Simulation summary

crystal  symmetry  theory  volume per atom [A^3/atom]
Ta3NbSi3  Cmcm  DFT (r2SCAN)  15.9